Q: What does r²SCAN+rVV10 give for the reaction Ga-O + H2O → Ga-OH + H-O of one molecule with one Ga-O bond in amorphous Ga2O3 (at one 1.93 Å bond picked for a low transition state, with the attacked Ga bonded to 4 O, and the leaving O to 3 Ga at angles of 93° and 137° to the bond) (remark: this method missed its lab check on reaction energies; a learned potential made the glass; other bonds change too; the search is unsure in glasses with a metal; the molecule falls apart with no barrier)?
A: The ΔG<sub>rxn</sub> (25 °C, each gas at 1 bar) is -0.44 eV, the ΔG<sub>rxn</sub> (400 °C, each gas at 1 bar) is 0.22 eV and the ΔG<sub>rxn</sub> (900 °C, each gas at 1 bar) is 1.09 eV.

Task: estimate the r²SCAN+rVV10 result for the reaction Si-H + HBr → Si-Br + H2 of one molecule with one Si-H bond in hydrogenated amorphous silicon carbonitride (SiCN:H) with 39% H (modelled as Si36N22C28H54) (at one 1.5 Å bond picked for a low transition state, with the attacked Si bonded to 1 H, 2 N and 1 C, and the leaving H to 1 Si) (remark: this method missed its lab check on reaction energies; the glass is a bond-switching model).
Answer: reaction Gibbs energy including by-product desorption to the gas phase at 25 °C and 1 bar of each gas -1.04 eV, reaction Gibbs energy including by-product desorption to the gas phase at 400 °C and 1 bar of each gas -0.95 eV and reaction Gibbs energy including by-product desorption to the gas phase at 900 °C and 1 bar of each gas -0.87 eV

Task: estimate the r²SCAN+rVV10 result for the reaction Si-H + H2O → Si-OH + H2 of one molecule with one Si-H bond in hydrogenated amorphous silicon carbonitride (SiCN:H) with 21% H (modelled as Si46N32C26H28) (at one 1.46 Å bond picked as typical, with the attacked Si bonded to 1 H and 3 N, and the leaving H to 1 Si) (remark: this method missed its lab check on reaction energies; the glass is a bond-switching model; this glass's gap and easiest reactions may be those of defects).
Answer: reaction Gibbs energy including by-product desorption to the gas phase at 25 °C and 1 bar of each gas -0.83 eV, reaction Gibbs energy including by-product desorption to the gas phase at 400 °C and 1 bar of each gas -0.69 eV and reaction Gibbs energy including by-product desorption to the gas phase at 900 °C and 1 bar of each gas -0.54 eV

Task: estimate the r²SCAN+rVV10 result for the reaction Ge-O + HF → Ge-F + H-O of one molecule with one Ge-O bond in amorphous GeO2 (at one 1.75 Å bond picked as typical, with the attacked Ge bonded to 4 O, and the leaving O to 2 Ge at an angle of 132° to the bond) (remark: this method missed its lab check on reaction energies; a learned potential made the glass; the attacked bond doesn't fully break).
Answer: ΔG<sub>rxn</sub> (25 °C, each gas at 1 bar) 0.25 eV, ΔG<sub>rxn</sub> (400 °C, each gas at 1 bar) 0.85 eV and ΔG<sub>rxn</sub> (900 °C, each gas at 1 bar) 1.62 eV

Task: estimate the r²SCAN+rVV10 result for the reaction Si-O + H2O → Si-OH + H-O of one molecule with one Si-O bond in amorphous Si2N2O (at one 1.63 Å bond picked for a low transition state, with the attacked Si bonded to 3 O and 1 N, and the leaving O to 2 Si at an angle of 122° to the bond) (remark: this method missed its lab check on reaction energies; a learned potential made the glass; the attacked bond doesn't fully break).
Answer: ΔG<sub>rxn</sub> (25 °C, each gas at 1 bar) -0.02 eV, ΔG<sub>rxn</sub> (400 °C, each gas at 1 bar) 0.61 eV and ΔG<sub>rxn</sub> (900 °C, each gas at 1 bar) 1.41 eV

Q: What does r²SCAN+rVV10 give for the reaction Si-C + NH3 → Si-NH2 + H-C of one molecule with one Si-C bond in amorphous Si<sub>40</sub>O<sub>40</sub>N<sub>18</sub>C<sub>10</sub>H<sub>14</sub> cell representing SiOCN with 11 at.% H (at a representative 1.88 Å Si–C bond, attacked Si coordinated by 2 O, 1 N and 1 C, leaving C by 2 H and 2 Si at 106°, 106° and 129° to the bond) (remark: this method missed its lab check on reaction energies; the glass is a bond-switching model)?
A: The ΔG<sub>rxn</sub> (25 °C, each gas at 1 bar) is 1.48 eV, the ΔG<sub>rxn</sub> (400 °C, each gas at 1 bar) is 2.12 eV and the ΔG<sub>rxn</sub> (900 °C, each gas at 1 bar) is 2.93 eV.

Q: What does r²SCAN+rVV10 give for the reaction Ti-O + NH3 → Ti-NH2 + H-O of one molecule with one Ti-O bond in TiO<sub>2</sub> in the amorphous state (for one representative 1.92 Å Ti–O bond, attacked Ti coordinated by 6 O, leaving O by 3 Ti, at 97° and 155° to the breaking bond) (remark: this method missed its lab check on reaction energies; a learned potential made the glass; other bonds change too; the search is unsure in glasses with a metal; the attacked bond doesn't fully break)?
A: The ΔG<sub>rxn</sub> (25 °C, each gas at 1 bar) is 1.72 eV, the ΔG<sub>rxn</sub> (400 °C, each gas at 1 bar) is 2.38 eV and the ΔG<sub>rxn</sub> (900 °C, each gas at 1 bar) is 3.22 eV.

Q: What does r²SCAN+rVV10 give for the reaction Si-N + HF → Si-F + H-N of one molecule with one Si-N bond in hydrogenated amorphous silicon nitride (SiN:H) with 20% H (modelled as Si44N62H26) (at one 1.76 Å bond picked as typical, with the attacked Si bonded to 4 N, and the leaving N to 3 Si at angles of 120° and 122° to the bond) (remark: this method missed its lab check on reaction energies; the glass is a bond-switching model; other bonds change too; the attacked bond doesn't fully break)?
A: The ΔG<sub>rxn</sub> (25 °C, each gas at 1 bar) is 1.03 eV, the ΔG<sub>rxn</sub> (400 °C, each gas at 1 bar) is 1.64 eV and the ΔG<sub>rxn</sub> (900 °C, each gas at 1 bar) is 2.41 eV.

Q: What does r²SCAN+rVV10 give for the reaction Si-O + HF → Si-F + H-O of one molecule with one Si-O bond in Si<sub>4</sub>O<sub>5</sub>N<sub>2</sub> in the amorphous state (one bond selected for low E<sub>TS</sub>, r = 1.64 Å, θ(Si–O–Si) = 94°, nearest neighbors of attacked Si: 3 O and 1 N, of leaving O: 2 Si) (remark: this method missed its lab check on reaction energies; a learned potential made the glass)?
A: The ΔG<sub>rxn</sub> (25 °C, each gas at 1 bar) is -0.73 eV, the ΔG<sub>rxn</sub> (400 °C, each gas at 1 bar) is -0.17 eV and the ΔG<sub>rxn</sub> (900 °C, each gas at 1 bar) is 0.55 eV.

Q: What does r²SCAN+rVV10 give for the reaction Si-O + H2O → Si-OH + H-O of one molecule with one Si-O bond in borophosphosilicate glass with three B and two P to 14 Si (modelled as Si28B6P4O75) (at one 1.66 Å bond picked for a low transition state, with the attacked Si bonded to 4 O, and the leaving O to 1 P and 1 Si at an angle of 123° to the bond) (remark: this method missed its lab check on reaction energies; the glass is a bond-switching model; other bonds change too; the molecule splits at another bond first)?
A: The ΔG<sub>rxn</sub> (25 °C, each gas at 1 bar) is 0.12 eV, the ΔG<sub>rxn</sub> (400 °C, each gas at 1 bar) is 0.76 eV and the ΔG<sub>rxn</sub> (900 °C, each gas at 1 bar) is 1.59 eV.

Task: estimate the r²SCAN+rVV10 result for the reaction Si-CH3 + HF → Si-F + CH4 of one molecule with one Si-CH3 bond in porous OSG low-k dielectric (SiCOH) with Si:CH3 = 3:2 (represented by Si<sub>27</sub>C<sub>18</sub>O<sub>45</sub>H<sub>54</sub>) (at one 1.84 Å bond picked for a low transition state, with the attacked Si bonded to O at 1.62, O at 1.62, O at 1.63 and C at 1.84 Å, and the leaving C to H at 1.09, H at 1.10, H at 1.10 and Si at 1.84 Å at angles of 110°, 111° and 111° to the bond) (remark: this method missed its lab check on reaction energies; the glass is a bond-switching model).
Answer: reaction Gibbs energy including by-product desorption to the gas phase at 25 °C and 1 bar of each gas -1.53 eV, reaction Gibbs energy including by-product desorption to the gas phase at 400 °C and 1 bar of each gas -1.48 eV and reaction Gibbs energy including by-product desorption to the gas phase at 900 °C and 1 bar of each gas -1.39 eV

Q: What does r²SCAN+rVV10 give for the reaction Ti-O + H2O → Ti-OH + H-O of one molecule with one Ti-O bond in amorphous TiSi2O6 (at one 1.75 Å bond picked for a low transition state, with the attacked Ti bonded to 4 O, and the leaving O to 2 Ti at an angle of 99° to the bond) (remark: this method missed its lab check on reaction energies; a learned potential made the glass; other bonds change too; the search is unsure in glasses with a metal; the attacked bond doesn't fully break; counted from a lower form of the glass)?
A: The ΔG<sub>rxn</sub> (25 °C, each gas at 1 bar) is -0.75 eV, the ΔG<sub>rxn</sub> (400 °C, each gas at 1 bar) is -0.16 eV and the ΔG<sub>rxn</sub> (900 °C, each gas at 1 bar) is 0.58 eV.

Task: estimate the r²SCAN+rVV10 result for the reaction P-O + NH3 → P-NH2 + H-O of one molecule with one P-O bond in phosphosilicate glass with one P to eight Si (modelled as Si32P4O74) (at one 1.55 Å bond picked as typical, with the attacked P bonded to 4 O, and the leaving O to 1 P and 1 Si at an angle of 147° to the bond) (remark: this method missed its lab check on reaction energies; the glass is a bond-switching model).
Answer: ΔG<sub>rxn</sub> (25 °C, each gas at 1 bar) 1.11 eV, ΔG<sub>rxn</sub> (400 °C, each gas at 1 bar) 1.75 eV and ΔG<sub>rxn</sub> (900 °C, each gas at 1 bar) 2.54 eV

Task: estimate the r²SCAN+rVV10 result for the reaction Hf-O + HCl → Hf-Cl + H-O of one molecule with one Hf-O bond in amorphous HfO2 (at one 2.21 Å bond picked for a low transition state, with the attacked Hf bonded to 7 O, and the leaving O to 3 Hf at angles of 93° and 122° to the bond) (remark: this method missed its lab check on reaction energies; a learned potential made the glass; other bonds change too; the search is unsure in glasses with a metal; the molecule falls apart with no barrier; the attacked bond doesn't fully break; includes a lasting rearrangement of the glass).
Answer: ΔG<sub>rxn</sub> (25 °C, each gas at 1 bar) 1.23 eV, ΔG<sub>rxn</sub> (400 °C, each gas at 1 bar) 1.84 eV and ΔG<sub>rxn</sub> (900 °C, each gas at 1 bar) 2.63 eV

Q: What does r²SCAN+rVV10 give for the reaction Al-N + H2 → Al-H + H-N of one molecule with one Al-N bond in AlN in the amorphous state (for one 2.04 Å bond chosen for a low-energy transition state, attacked Al bonded to 4 N, leaving N bonded to 4 Al at 87°, 114° and 116° to that bond) (remark: this method missed its lab check on reaction energies; a learned potential made the glass; the search is unsure in glasses with a metal)?
A: The ΔG<sub>rxn</sub> (25 °C, each gas at 1 bar) is 0.74 eV, the ΔG<sub>rxn</sub> (400 °C, each gas at 1 bar) is 1.24 eV and the ΔG<sub>rxn</sub> (900 °C, each gas at 1 bar) is 1.92 eV.

Q: What does r²SCAN+rVV10 give for the reaction Zn-O + H2O → Zn-OH + H-O of one molecule with one Zn-O bond in Zn<sub>2</sub>SiO<sub>4</sub> in the amorphous state (one typical site with d(Zn–O) = 1.9 Å, CN(attacked Zn) = 4 O, CN(leaving O) = 1 Si + 2 Zn, angles at O = 113° and 119° to this bond) (remark: this method missed its lab check on reaction energies; a learned potential made the glass; other bonds change too; the search is unsure in glasses with a metal; the attacked bond doesn't fully break; includes a lasting rearrangement of the glass)?
A: The ΔG<sub>rxn</sub> (25 °C, each gas at 1 bar) is 1.20 eV, the ΔG<sub>rxn</sub> (400 °C, each gas at 1 bar) is 1.83 eV and the ΔG<sub>rxn</sub> (900 °C, each gas at 1 bar) is 2.64 eV.